First-principles data

CsDy3Se5 [Pnma], temperature: 300 by Boltzmann equation in r2SCAN+rVV10 => mean relative phonon linewidth at 300 K (dispersion-corrected r2SCAN) 2.0 %, relative coherence contribution to the lattice thermal conductivity at 300 K (dispersion-corrected r2SCAN) 13 %
RaB6 [Pm-3m] by DFT (r2SCAN) => cell volume per atom 11.5 Å³ per atom